Computed values

We ran rev-vdW-DF2 on Ni(CH3NC(CH3)NCH2)(Me-amd) adsorbed on Ni/Si-terminated NiSi(010) (axes b < a < c) (Me-amd: N,N'-dimethylacetamidinate) (remark: the surface itself rearranges) and found that its longest Ni-N bond length within the adsorbate is 2.00 Å.